Calculations on a Zr atom (bonded to 6 O at 2.06 to 2.21 Å and 1 F at 2.07 Å; bonded to the added F; 1.6 Å into the orthorhombic Hf0.5Zr0.5O2 from the interface) at an O vacancy with added F (charge +1; 0.7 Å into the orthorhombic Hf0.5Zr0.5O2 from the interface) in a stack of Hf$_{0.5}$Zr$_{0.5}$O$_2$ (orthorhombic, (100) orientation) on SiO$_2$ (amorphous) with PBEsol ΔSCF on HSE06 geometries (remark: atoms' shifts narrowly missed their lab check; one small model of the interface; the alloy is an ordered stand-in) yield a ΔE$_B$(Zr 3d) relative to the mean defect-free o-Hf$_{0.5}$Zr$_{0.5}$O$_2$ line of 0.43 eV, an initial-state effect on the Zr 3d core-level shift relative to the mean Zr 3d line of defect-free orthorhombic Hf$_{0.5}$Zr$_{0.5}$O$_2$ of 0.30 eV and a final-state relaxation contribution to the Zr 3d binding energy shift relative to the average for atoms inside pristine orthorhombic Hf$_{0.5}$Zr$_{0.5}$O$_2$ of 0.13 eV.